DFT results

Within r2SCAN, Al3InP4 in P3m1 (shear strain of +6.75% between the [0001] and [1-100] directions) is found to have a theoretical band-gap energy of 1.7 eV.
Within r2SCAN, wurtzite GaP in P63mc (+3.6% biaxial strain in the (10-10) plane) is found to have a strain energy of 29.79 meV/atom and an average in-plane normal stress (+ tensile, − compressive) of 6.308 GPa.